Relaxed structures from a DFT study of these cases:
- C on Si's site with added H near the interface of SiO2 on the polar faces of 4H-SiC
- C on Si's site near the interface of SiO2 on the polar faces of 4H-SiC

They can include metastable forms and reference structures, such as a clean host or a free molecule. Learned potentials proposed many of the starting structures, and made any amorphous part.

A periodic cell (C92H9O63Si119, charge +1), relaxed in r2SCAN:
283
Lattice="11.0972 0 0 -0.4268 11.089 0 -0.8096 0.6209 25.9901" pbc="T T T"
C 4.054 4.613 0.492
C 4.926 1.604 0.644
C 3.167 7.604 0.622
C 7.949 1.025 0.736
C 1.875 2.365 0.75
C 6.155 6.841 0.696
C 8.27 9.011 0.699
C 10.842 0.097 0.758
C 10.003 3.04 0.789
C 7.008 3.886 0.811
C 0.98 5.289 0.751
C 9.185 6.053 0.817
C 0.18 8.274 0.799
C 5.291 9.759 0.831
C 2.311 10.542 0.753
Si 3.618 2.873 1.215
Si 2.783 5.839 1.184
Si 6.583 2.16 1.342
Si 5.7 5.131 1.307
Si 7.85 7.305 1.342
Si 1.893 8.801 1.331
Si 7.023 10.295 1.266
Si 1.451 0.644 1.367
Si 0.6 3.566 1.376
Si 8.725 4.308 1.387
Si -0.221 6.572 1.433
Si 4.86 8.013 1.366
Si 9.978 9.485 1.366
Si 4.027 11.01 1.358
Si 9.625 1.35 1.487
C 6.578 2.155 3.232
C 3.611 2.86 3.15
C 5.58 5.205 3.226
C 2.927 5.86 3.179
C 7.882 7.306 3.235
C 1.902 8.791 3.229
C 7.007 10.278 3.195
C 4.037 10.979 3.244
C 1.461 0.652 3.252
C 9.592 1.377 3.325
C 0.629 3.616 3.257
C 8.704 4.357 3.261
C -0.183 6.555 3.287
C 4.822 7.838 3.283
C 9.996 9.507 3.253
C 4.432 6.257 3.75
Si 3.179 1.143 3.846
Si 5.276 3.391 3.828
Si 2.374 4.121 3.814
Si 7.39 5.603 3.845
Si 1.549 7.059 3.848
Si 6.564 8.514 3.83
Si 6.16 0.416 3.855
Si 0.211 1.891 3.91
Si 8.287 2.627 3.881
Si 10.439 4.841 3.883
Si 9.597 7.79 3.882
Si 3.606 9.23 3.859
Si 0.613 10.014 3.873
Si 8.717 10.732 3.89
C 4.443 6.172 5.415
H 5.187 6.981 5.553
C 5.309 3.322 5.729
C 2.354 4.128 5.726
C 7.431 5.592 5.737
C 1.498 7.084 5.742
C 6.598 8.58 5.748
C 6.169 0.406 5.752
C 3.17 1.174 5.752
C 0.203 1.9 5.787
C 8.296 2.629 5.764
C 10.444 4.85 5.762
C 9.579 7.803 5.766
C 3.581 9.33 5.762
C 0.615 10.027 5.771
C 8.732 10.758 5.774
Si 5.741 5.021 6.304
Si 2.759 5.854 6.337
Si 1.472 0.667 6.404
Si 9.584 1.402 6.384
Si 6.594 2.119 6.376
Si 3.606 2.886 6.388
Si 0.642 3.631 6.375
Si 8.731 4.359 6.366
Si -0.217 6.577 6.368
Si 7.869 7.316 6.375
Si 1.885 8.802 6.403
Si 10.008 9.529 6.401
Si 7.039 10.308 6.404
Si 4.027 11.069 6.396
Si 4.92 8.36 6.485
C 8.73 4.366 8.24
C 5.709 5.126 8.195
C 2.783 5.861 8.242
C -0.209 6.59 8.242
C 7.864 7.339 8.239
C 1.477 0.677 8.291
C 9.579 1.4 8.255
C 6.581 2.132 8.256
C 3.611 2.891 8.281
C 0.648 3.637 8.251
C 4.883 8.079 8.283
C 1.903 8.808 8.283
C 10.009 9.542 8.282
C 7.017 10.292 8.291
C 4.032 11.034 8.289
Si 6.991 3.868 8.825
Si 9.167 6.118 8.832
Si 7.88 0.934 8.927
Si 4.882 1.667 8.949
Si 1.907 2.408 8.929
Si 10.041 3.116 8.853
Si 4.032 4.615 8.909
Si 1.059 5.356 8.899
Si 6.174 6.829 8.883
Si 3.172 7.576 8.925
Si 0.192 8.309 8.911
Si 8.3 9.055 8.915
Si 2.326 10.535 8.927
Si -0.666 11.274 8.916
Si 5.316 9.826 8.954
C 10.05 3.105 10.711
C 6.979 3.863 10.676
C 9.163 6.128 10.676
C 7.878 0.934 10.831
C 1.906 2.418 10.83
C 4.036 4.62 10.814
C 1.057 5.354 10.809
C 6.163 6.836 10.775
C 3.191 7.577 10.82
C 0.192 8.305 10.795
C 8.294 9.054 10.803
C 5.309 9.795 10.838
C 2.326 10.533 10.809
C -0.67 11.283 10.803
C 4.879 1.66 10.87
Si 8.73 4.364 11.108
Si 1.469 0.685 11.421
Si 5.767 5.101 11.395
Si -0.256 6.569 11.404
Si 7.881 7.306 11.396
Si 1.893 8.809 11.431
Si 10.013 9.552 11.41
Si 9.588 1.437 11.466
Si 6.604 2.176 11.459
Si 3.598 2.911 11.507
Si 0.604 3.632 11.461
Si 2.764 5.851 11.461
Si 4.9 8.066 11.473
Si 7.024 10.291 11.457
Si 4.017 11.011 11.495
C 8.733 4.345 12.831
C 1.475 0.686 13.274
C 5.812 5.088 13.271
C -0.287 6.54 13.302
C 7.897 7.278 13.289
C 1.876 8.804 13.301
C 10.015 9.567 13.275
C 7.019 10.288 13.339
C 9.583 1.461 13.44
C 6.617 2.186 13.387
C 0.562 3.635 13.411
C 2.781 5.867 13.363
C 4.918 8.061 13.409
C 4.017 10.989 13.409
C 3.58 2.93 13.465
Si 7.633 5.445 13.809
Si 8.352 2.887 13.895
Si 10.191 4.8 13.86
Si 4.552 6.305 13.934
Si 1.418 7.08 13.907
Si 9.594 7.822 13.859
Si 0.617 10.054 13.9
Si 8.729 10.785 13.947
Si 6.167 0.437 13.977
Si 3.161 1.156 13.975
Si 0.225 1.883 14.006
Si 5.345 3.421 13.972
Si 6.661 8.534 13.976
Si 3.554 9.222 14.045
Si 2.243 4.204 14.052
C 8.716 4.416 15.157
H 1.257 7.152 15.354
O 9.535 7.952 15.488
O 0.671 10.223 15.543
O 6.052 0.444 15.59
O 2.957 1.038 15.604
O 5.51 3.631 15.601
O 4.791 6.168 15.56
O 6.987 8.57 15.606
O 8.733 10.525 15.577
O 0.431 1.671 15.664
O 1.986 4.488 15.665
O 3.325 8.942 15.658
Si 8.485 9.014 16.149
Si 1.531 0.556 16.238
H 8.696 4.458 16.243
Si 5.182 4.918 16.535
H 10.398 1.761 17.12
Si 2.39 5.133 17.109
O 2.435 6.749 17.1
Si 3.076 8.245 17.123
Si 6.219 0.746 17.157
O 7.443 1.785 17.321
O 3.872 4.567 17.413
O 6.271 5.284 17.663
O 8.756 8.96 17.713
O 4.88 1.444 17.76
O 4.541 8.173 17.788
O 1.222 11.511 17.837
O 6.084 10.398 17.861
O 10.005 1.519 17.97
O 2.088 9.111 18.068
O 1.491 4.574 18.331
Si 8.596 2.151 18.395
O 8.72 3.773 18.519
Si 5.578 9.062 18.638
O 8.95 6.48 18.701
Si 8.389 7.984 18.948
Si 1.475 10.327 18.948
O 6.777 8.061 19.049
Si 4.552 2.211 19.157
O 2.987 2.595 19.281
Si 5.88 5.038 19.261
O 5.485 3.481 19.414
Si 8.7 5.075 19.487
O 0.058 10.016 19.648
Si 1.875 3.694 19.654
H 4.827 5.932 19.733
O 8.142 1.452 19.786
O 4.849 9.555 19.977
O 7.226 5.23 20.141
O 0.52 2.989 20.201
O 2.5 10.666 20.177
O 4.962 1.164 20.311
O 9.044 8.585 20.284
O 9.798 4.867 20.648
Si 4.054 10.76 20.675
Si 10.088 9.694 20.817
O 2.43 4.646 20.875
Si 8.661 1.163 21.283
Si -0.523 3.598 21.297
O 9.251 10.987 21.314
O 9.513 2.474 21.737
O 1.056 6.7 21.748
O -0.231 9.029 22.077
O 7.35 0.914 22.227
Si 1.648 5.245 22.167
O 4.516 10.648 22.228
O 0.405 4.22 22.498
Si 0.199 7.639 22.749
Si 5.617 11.503 23.07
O 9.979 6.791 23.21
O 2.533 5.506 23.501
O 5.216 1.551 23.835
O 1.145 7.915 24.044
O 8.847 4.461 24.115
O 4.107 3.683 24.229
O 9.761 2.023 24.322
O 5.084 5.971 24.312
O 3.94 8.167 24.267
O 6.684 8.224 24.284
O 2.399 10.108 24.343
O 8.7 10.364 24.332
O 6.143 10.633 24.321
O -0.006 11.219 24.333
O 2.609 1.574 24.366
Si 9.616 5.874 24.479
Si 3.676 5.163 24.594
Si 4.069 2.184 24.744
Si 5.322 7.495 24.814
Si 2.446 8.548 24.759
Si 7.31 9.656 24.832
Si 1.495 11.305 24.897
Si 9.626 11.613 24.879
Si 8.793 3.115 25.045
O 7.435 2.136 25.329
O -0.063 5.665 25.301
O 8.577 6.766 25.365
H 0.98 2.997 25.645
H 6.204 4.526 25.705
H -0.647 8.848 25.693
H 4.439 10.336 25.727

A periodic cell (C92H9O63Si119, charge +1), relaxed in r2SCAN:
283
Lattice="11.0972 0 0 -0.4268 11.089 0 -0.8096 0.6209 25.9901" pbc="T T T"
C 4.06 4.628 0.445
C 4.931 1.629 0.632
C 6.172 6.866 0.639
C 3.169 7.63 0.567
C 10.847 0.116 0.749
C 7.954 1.046 0.732
C 1.88 2.383 0.74
C 0.973 5.303 0.712
C 8.278 9.029 0.681
C 2.317 10.562 0.735
C 10.008 3.058 0.783
C 7.024 3.897 0.782
C 9.192 6.07 0.801
C 0.183 8.292 0.78
C 5.301 9.805 0.783
Si 2.775 5.86 1.075
Si 3.622 2.888 1.203
Si 5.72 5.149 1.206
Si 4.874 8.058 1.248
Si 6.585 2.178 1.342
Si 7.865 7.326 1.322
Si 1.894 8.823 1.309
Si 7.034 10.318 1.256
Si 4.028 11.034 1.347
Si 1.455 0.661 1.362
Si 0.606 3.583 1.37
Si 8.735 4.327 1.382
Si -0.215 6.591 1.419
Si 9.984 9.504 1.359
Si 9.63 1.368 1.486
C 3.616 2.877 3.14
C 2.976 5.905 3.097
C 1.467 0.669 3.244
C 6.57 2.191 3.228
C 0.642 3.643 3.249
C 5.557 5.275 3.157
C 7.899 7.323 3.211
C 4.824 7.83 3.175
C 1.902 8.808 3.205
C 10.001 9.523 3.243
C 7.005 10.29 3.18
C 4.042 10.986 3.228
C 9.594 1.395 3.321
C 8.698 4.38 3.254
C 4.454 6.335 3.263
C -0.164 6.567 3.273
Si 5.261 3.429 3.833
Si 2.396 4.138 3.813
Si 7.395 5.641 3.845
Si 1.564 7.086 3.844
Si 6.581 8.512 3.825
Si 6.159 0.433 3.857
Si 3.185 1.15 3.851
Si 0.218 1.906 3.913
Si 8.287 2.645 3.886
Si 10.443 4.858 3.886
Si 9.613 7.805 3.88
Si 3.596 9.238 3.852
Si 0.616 10.03 3.872
Si 8.718 10.743 3.893
H 4.422 6.354 4.888
C 6.17 0.422 5.744
C 5.31 3.4 5.734
C 2.353 4.139 5.726
C 7.426 5.599 5.736
C 1.511 7.067 5.741
C 6.578 8.557 5.725
C 3.618 9.288 5.748
C 3.188 1.172 5.75
C 0.204 1.9 5.785
C 8.296 2.635 5.762
C 10.441 4.852 5.76
C 9.588 7.805 5.76
C 0.627 10.027 5.765
C 8.724 10.753 5.77
C 4.457 6.347 5.979
Si 1.484 0.669 6.404
Si 9.58 1.397 6.385
Si 6.586 2.143 6.376
Si 3.614 2.896 6.389
Si 0.64 3.632 6.379
Si 8.726 4.362 6.371
Si 5.747 5.098 6.428
Si -0.213 6.577 6.372
Si 7.864 7.328 6.365
Si 4.894 8.091 6.442
Si 1.913 8.795 6.394
Si 10.013 9.531 6.4
Si 7.015 10.28 6.392
Si 4.04 11.025 6.388
Si 2.741 5.838 6.454
C 8.73 4.361 8.246
C -0.21 6.583 8.247
C 7.861 7.335 8.238
C 1.481 0.672 8.289
C 9.579 1.394 8.254
C 6.581 2.131 8.258
C 3.615 2.89 8.286
C 0.646 3.632 8.257
C 5.739 5.104 8.29
C 2.745 5.839 8.328
C 4.893 8.081 8.313
C 1.911 8.797 8.281
C 10.013 9.537 8.28
C 7.014 10.281 8.283
C 4.037 11.021 8.284
Si 9.164 6.116 8.836
Si 7.876 0.92 8.92
Si 4.884 1.654 8.947
Si 1.91 2.403 8.932
Si 10.04 3.109 8.856
Si 7.001 3.853 8.867
Si 4.034 4.607 8.949
Si 1.043 5.345 8.941
Si 6.17 6.835 8.92
Si 3.188 7.571 8.948
Si 0.199 8.303 8.911
Si 8.298 9.05 8.912
Si 2.333 10.526 8.924
Si -0.663 11.268 8.914
Si 5.313 9.797 8.95
C 10.052 3.097 10.716
C 6.99 3.845 10.71
C 9.162 6.122 10.684
C 7.879 0.924 10.83
C 1.908 2.412 10.836
C 4.039 4.61 10.846
C 1.046 5.343 10.841
C 6.169 6.832 10.808
C 3.193 7.571 10.844
C 0.194 8.297 10.799
C 8.296 9.047 10.805
C 5.312 9.792 10.845
C 2.328 10.526 10.81
C -0.667 11.276 10.804
C 4.881 1.653 10.874
Si 8.736 4.356 11.124
Si 1.473 0.677 11.423
Si 5.775 5.092 11.416
Si -0.26 6.564 11.42
Si 7.885 7.302 11.411
Si 1.895 8.803 11.439
Si 10.014 9.545 11.412
Si 9.588 1.428 11.465
Si 6.608 2.162 11.471
Si 3.601 2.901 11.518
Si 0.602 3.622 11.476
Si 2.763 5.845 11.479
Si 4.903 8.065 11.489
Si 7.023 10.283 11.46
Si 4.021 11.002 11.497
C 8.743 4.342 12.847
C 1.477 0.679 13.278
C 5.817 5.081 13.293
C -0.286 6.538 13.319
C 7.903 7.273 13.305
C 1.877 8.799 13.31
C 10.016 9.561 13.28
C 7.023 10.282 13.345
C 9.585 1.454 13.442
C 6.62 2.176 13.401
C 0.565 3.626 13.424
C 2.783 5.861 13.38
C 4.92 8.057 13.427
C 4.018 10.982 13.414
C 3.583 2.92 13.476
Si 7.638 5.44 13.824
Si 8.357 2.881 13.903
Si 10.197 4.795 13.876
Si 4.554 6.299 13.948
Si 1.42 7.076 13.919
Si 9.597 7.82 13.873
Si 0.617 10.048 13.904
Si 8.73 10.781 13.949
Si 6.168 0.427 13.982
Si 3.163 1.148 13.98
Si 0.226 1.875 14.01
Si 5.348 3.412 13.984
Si 6.663 8.53 13.987
Si 2.247 4.195 14.06
Si 3.555 9.218 14.052
C 8.721 4.408 15.172
H 1.257 7.152 15.365
O 9.54 7.956 15.502
O 0.67 10.216 15.55
O 6.047 0.425 15.596
O 2.958 1.03 15.61
O 5.506 3.62 15.616
O 4.788 6.161 15.577
O 6.99 8.571 15.618
O 8.736 10.528 15.582
O 0.429 1.663 15.67
O 1.99 4.476 15.674
O 3.321 8.939 15.666
Si 1.532 0.549 16.239
Si 8.488 9.018 16.155
H 8.7 4.448 16.258
Si 5.179 4.909 16.545
H 10.4 1.748 17.113
Si 2.391 5.126 17.113
O 2.433 6.742 17.112
Si 3.074 8.238 17.126
Si 6.218 0.74 17.158
O 7.443 1.78 17.312
O 3.871 4.563 17.43
O 6.27 5.274 17.674
O 8.752 8.968 17.722
O 4.883 1.444 17.764
O 4.54 8.167 17.791
O 1.225 11.508 17.839
O 6.081 10.398 17.876
O 10.007 1.52 17.968
O 2.088 9.103 18.076
O 1.482 4.562 18.328
Si 8.596 2.152 18.383
O 8.718 3.774 18.513
Si 5.574 9.057 18.641
O 8.946 6.481 18.7
Si 8.385 7.984 18.948
Si 1.473 10.323 18.945
O 6.773 8.057 19.055
Si 4.551 2.207 19.16
O 2.985 2.583 19.284
Si 5.878 5.033 19.27
O 5.48 3.478 19.433
Si 8.697 5.075 19.48
Si 1.87 3.681 19.646
O 0.051 10.016 19.638
H 4.83 5.93 19.747
O 8.137 1.459 19.777
O 4.84 9.544 19.983
O 7.228 5.224 20.146
O 0.519 2.978 20.202
O 2.491 10.66 20.183
O 4.959 1.155 20.313
O 9.039 8.581 20.288
O 9.801 4.866 20.638
Si 4.047 10.752 20.673
Si 10.08 9.699 20.804
O 2.426 4.641 20.864
Si 8.657 1.168 21.27
Si -0.527 3.596 21.288
O 9.244 10.992 21.304
O 9.506 2.477 21.734
O 1.045 6.701 21.723
Si 1.637 5.247 22.143
O -0.232 9.043 22.067
O 7.346 0.92 22.215
O 4.513 10.643 22.228
O 0.398 4.224 22.491
Si 0.192 7.646 22.72
Si 5.615 11.507 23.055
O 9.97 6.804 23.189
O 2.531 5.514 23.474
O 5.215 1.551 23.828
O 1.151 7.922 24.009
O 8.827 4.476 24.104
O 4.135 3.697 24.199
O 3.948 8.198 24.229
O 6.703 8.248 24.237
O 9.761 2.048 24.318
O 5.087 5.995 24.268
O 2.393 10.138 24.303
O 8.709 10.389 24.317
O 6.149 10.649 24.312
O -0.004 11.248 24.318
O 2.61 1.606 24.358
Si 3.687 5.172 24.546
Si 9.602 5.887 24.455
Si 4.076 2.203 24.73
Si 2.446 8.578 24.704
Si 5.339 7.522 24.755
Si 7.322 9.676 24.812
Si 1.496 11.333 24.878
Si 9.63 11.638 24.871
Si 8.79 3.134 25.04
O 7.432 2.158 25.326
O -0.077 5.668 25.272
O 8.575 6.783 25.349
H 0.982 3.014 25.635
H 6.235 4.515 25.675
H -0.653 8.865 25.674
H 4.459 10.417 25.678

A periodic cell (C92H9O63Si119, charge -1), relaxed in r2SCAN:
283
Lattice="11.0972 0 0 -0.4268 11.089 0 -0.8096 0.6209 25.9901" pbc="T T T"
C 4.032 4.634 0.519
C 0.918 5.28 0.635
C 3.142 7.607 0.64
C 4.91 1.615 0.656
C 6.132 6.862 0.722
C 8.25 9.03 0.718
C 10.823 0.113 0.768
C 7.913 1.04 0.757
C 1.859 2.376 0.759
C 9.96 3.049 0.773
C 9.145 6.066 0.81
C 0.158 8.284 0.807
C 2.293 10.55 0.76
C 6.965 3.916 0.861
C 5.268 9.763 0.855
Si 2.662 5.823 1.148
Si 3.603 2.898 1.239
Si 1.878 8.801 1.349
Si 6.999 10.313 1.296
Si 1.439 0.658 1.381
Si 6.555 2.184 1.38
Si 0.567 3.579 1.366
Si 8.696 4.323 1.407
Si 5.666 5.176 1.391
Si -0.246 6.564 1.42
Si 7.83 7.322 1.37
Si 4.839 8.016 1.423
Si 9.965 9.497 1.385
Si 4.01 11.02 1.378
Si 9.597 1.365 1.495
C 2.428 5.745 2.951
C 3.607 2.9 3.162
C 0.556 3.56 3.249
C 7.874 7.343 3.248
C 1.9 8.785 3.232
C 7.02 10.326 3.209
C 1.458 0.66 3.261
C 9.569 1.381 3.331
C 6.555 2.19 3.264
C 8.716 4.36 3.275
C 5.696 5.276 3.327
C -0.296 6.579 3.28
C 4.93 7.935 3.34
C 9.993 9.529 3.265
C 4.028 10.995 3.258
H 3.83 6.17 3.635
Si 2.279 4.131 3.749
Si 1.458 7.025 3.781
Si 6.153 0.443 3.872
Si 3.181 1.17 3.853
Si 0.181 1.877 3.912
Si 8.279 2.643 3.895
Si 5.271 3.466 3.871
Si 10.43 4.84 3.877
Si 7.452 5.623 3.878
Si 9.565 7.814 3.887
Si 6.604 8.58 3.861
Si 3.615 9.23 3.889
Si 0.624 10.015 3.875
Si 8.717 10.754 3.901
C 4.822 6.459 4.02
C 4.592 6.388 5.625
C 2.358 4.134 5.69
C 1.513 7.072 5.705
C 6.179 0.427 5.766
C 3.195 1.179 5.76
C 0.211 1.901 5.792
C 8.306 2.641 5.78
C 5.323 3.402 5.766
C 10.462 4.853 5.765
C 7.491 5.609 5.767
C 9.607 7.819 5.775
C 6.633 8.592 5.758
C 3.626 9.3 5.779
C 0.638 10.033 5.774
C 8.741 10.769 5.786
Si 2.827 5.863 6.274
Si 1.493 0.674 6.395
Si 9.594 1.407 6.387
Si 6.593 2.151 6.38
Si 3.619 2.909 6.369
Si 0.666 3.641 6.359
Si 8.757 4.369 6.376
Si 5.778 5.135 6.359
Si -0.186 6.582 6.352
Si 7.896 7.342 6.375
Si 4.934 8.082 6.37
Si 1.922 8.789 6.372
Si 10.028 9.54 6.397
Si 7.037 10.297 6.404
Si 4.046 11.03 6.388
C 0.67 3.638 8.249
C 5.755 5.128 8.248
C 2.806 5.858 8.226
C -0.186 6.591 8.239
C 1.497 0.679 8.293
C 9.597 1.404 8.265
C 6.6 2.14 8.268
C 3.63 2.898 8.28
C 8.757 4.367 8.259
C 7.889 7.345 8.254
C 4.915 8.075 8.271
C 1.926 8.802 8.274
C 10.032 9.547 8.288
C 7.036 10.296 8.299
C 4.052 11.031 8.291
Si 7.016 3.87 8.84
Si 9.191 6.124 8.828
Si 7.894 0.933 8.921
Si 4.899 1.665 8.935
Si 1.931 2.412 8.917
Si 10.066 3.12 8.85
Si 4.058 4.623 8.899
Si 1.093 5.361 8.878
Si 6.19 6.844 8.893
Si 3.214 7.573 8.898
Si 0.22 8.309 8.897
Si 8.319 9.06 8.909
Si 5.329 9.797 8.923
Si 2.349 10.529 8.911
Si -0.644 11.277 8.909
C 10.075 3.107 10.717
C 7.006 3.86 10.696
C 9.187 6.129 10.682
C 7.899 0.935 10.836
C 1.928 2.418 10.831
C 4.059 4.621 10.82
C 1.081 5.355 10.807
C 6.189 6.841 10.795
C 3.214 7.576 10.818
C 0.214 8.306 10.794
C 8.316 9.057 10.809
C 5.33 9.795 10.834
C 2.346 10.533 10.806
C -0.648 11.285 10.807
C 4.899 1.661 10.872
Si 8.755 4.365 11.108
Si 1.493 0.685 11.413
Si 5.791 5.103 11.393
Si -0.231 6.57 11.395
Si 7.905 7.309 11.395
Si 1.918 8.807 11.418
Si 10.035 9.553 11.403
Si 7.04 10.291 11.448
Si 9.609 1.437 11.458
Si 6.625 2.175 11.456
Si 3.621 2.913 11.497
Si 0.629 3.634 11.452
Si 2.787 5.854 11.451
Si 4.921 8.07 11.465
Si 4.04 11.008 11.481
C 8.758 4.347 12.835
C 1.496 0.687 13.275
C 5.834 5.089 13.28
C -0.263 6.542 13.303
C 7.921 7.279 13.296
C 1.898 8.805 13.299
C 10.036 9.567 13.277
C 7.039 10.289 13.342
C 9.604 1.462 13.443
C 6.638 2.185 13.395
C 0.585 3.636 13.415
C 2.803 5.867 13.365
C 4.937 8.063 13.416
C 4.036 10.989 13.408
C 3.601 2.93 13.469
Si 7.655 5.447 13.809
Si 8.375 2.888 13.893
Si 10.216 4.802 13.859
Si 4.572 6.306 13.932
Si 1.441 7.081 13.901
Si 9.618 7.823 13.856
Si 0.638 10.054 13.893
Si 8.749 10.786 13.942
Si 6.185 0.436 13.973
Si 3.181 1.156 13.971
Si 0.245 1.884 14.002
Si 5.365 3.421 13.971
Si 2.266 4.204 14.049
Si 6.681 8.534 13.973
Si 3.574 9.224 14.04
C 8.74 4.417 15.161
H 1.281 7.155 15.349
O 9.559 7.953 15.491
O 0.691 10.22 15.543
O 6.06 0.44 15.591
O 2.975 1.037 15.606
O 5.524 3.628 15.608
O 4.802 6.168 15.566
O 7.006 8.569 15.61
O 8.753 10.526 15.578
O 0.446 1.668 15.668
O 2.009 4.485 15.67
O 3.34 8.948 15.661
Si 8.505 9.013 16.142
Si 1.548 0.553 16.233
H 8.72 4.458 16.247
Si 5.196 4.917 16.532
H 10.397 1.744 17.108
Si 2.41 5.133 17.11
O 2.451 6.75 17.109
Si 3.087 8.247 17.118
Si 6.222 0.748 17.154
O 7.446 1.786 17.323
O 3.892 4.57 17.423
O 6.285 5.284 17.665
O 8.771 8.957 17.71
O 4.884 1.447 17.764
O 4.549 8.177 17.793
O 1.234 11.506 17.836
O 6.089 10.403 17.867
O 10.01 1.518 17.966
O 2.095 9.106 18.071
O 1.511 4.582 18.339
Si 8.601 2.145 18.397
O 8.722 3.767 18.528
Si 5.588 9.066 18.64
O 8.957 6.473 18.7
Si 8.402 7.981 18.942
Si 1.483 10.325 18.95
O 6.789 8.063 19.045
Si 4.561 2.212 19.163
O 3.003 2.611 19.299
Si 5.89 5.035 19.26
O 5.505 3.477 19.416
Si 8.708 5.071 19.492
Si 1.885 3.71 19.672
H 4.835 5.925 19.733
O 0.07 10.016 19.661
O 8.145 1.439 19.782
O 4.861 9.555 19.982
O 7.233 5.233 20.143
O 0.529 2.992 20.196
O 2.514 10.665 20.174
O 4.971 1.16 20.31
O 9.06 8.575 20.277
O 9.806 4.858 20.649
Si 4.065 10.758 20.686
Si -1.002 9.684 20.83
O 2.42 4.66 20.899
Si 8.655 1.152 21.288
Si -0.516 3.587 21.301
O 9.242 10.973 21.307
O 9.519 2.46 21.719
O 1.01 6.679 21.787
O -0.234 9.02 22.088
O 7.34 0.916 22.218
Si 1.635 5.24 22.21
O 4.525 10.644 22.232
O 0.403 4.191 22.508
Si 0.148 7.621 22.79
Si 5.607 11.521 23.087
O 9.882 6.808 23.181
O 2.519 5.502 23.534
O 5.183 1.579 23.799
O 8.715 4.448 24.068
O 1.094 7.89 24.081
O 4.095 3.697 24.242
O 9.676 2.026 24.319
O 5.061 5.992 24.327
O 3.895 8.172 24.279
O 6.624 8.268 24.293
O 2.329 10.096 24.325
O 8.679 10.373 24.343
O 6.134 10.679 24.344
O -0.034 11.274 24.334
O 2.609 1.571 24.369
Si 9.482 5.866 24.438
Si 3.667 5.172 24.646
Si 4.059 2.198 24.763
Si 5.281 7.514 24.85
Si 2.403 8.547 24.794
Si 7.284 9.677 24.863
Si 1.47 11.315 24.911
Si 9.594 11.634 24.899
Si 8.715 3.127 25.046
O -0.208 5.599 25.214
O 7.355 2.163 25.342
O 8.461 6.751 25.343
H 0.978 3.008 25.653
H -0.665 8.866 25.702
H 6.145 4.57 25.756
H 4.417 10.332 25.752
